[HSE06 hybrid DFT] Mg2ZnCdS4 [I-4] (remark: doubtful: it includes the strain energy of another functional's geometry): excess enthalpy over a mechanical mixture of I-42d MgZnS₂ and I-42d MgCdS₂ = 3.699 meV per atom